{"formula": "gas-phase Rh(hfac)(CO)₂ + HI oxidative addition yielding RhH(hfac)I(CO)₂", "case": "hfac: hexafluoroacetylacetonate", "xc": "ωB97X-D3(BJ)", "product I-H distance for the bond that was broken [Å]": 2.89, "product Mayer bond order for the broken iodine–hydrogen bond": 0.03, "d(Rh–I) of the new bond in the product [Å]": 2.59, "Mayer bond order of the new Rh-I bond in the product": 0.93, "d(Rh–H) of the new bond in the product [Å]": 1.52, "Mayer bond order of the new Rh-H bond in the product": 0.89}
{"formula": "TS of the oxidative addition IrCl₃(g) + HI(g) → IrHCl₃I(g)", "case": "along the triplet reaction path", "xc": "ωB97X-D3(BJ)", "length of the breaking I–H bond [Å]": 1.66, "I-H Mayer bond order (breaking bond)": 0.84, "incipient Ir–I bond distance [Å]": 2.75, "Mayer bond order between the bond-forming Ir and I atoms": 0.49, "incipient Ir–H bond distance [Å]": 2.16, "Mayer bond order between the bond-forming Ir and H atoms": 0.13}
{"formula": "the reactant complex of the gas-phase oxidative addition Rh(EtCp)(CO) + HI → RhH(EtCp)I(CO)", "case": "singlet", "xc": "ωB97X-D3(BJ)", "distance between the I and H atoms whose bond is broken in the reaction [Å]": 1.62, "iodine-hydrogen bond order from Mayer analysis for the bond that the reaction breaks": 0.94, "Rh-I bond distance (bond that forms during the reaction) [Å]": 2.58, "Mayer bond order of the Rh–I bond formed in the reaction": 0.62, "Rh-H bond distance (bond that forms during the reaction) [Å]": 3.38, "Mayer bond order of the Rh–H bond formed in the reaction": 0.02}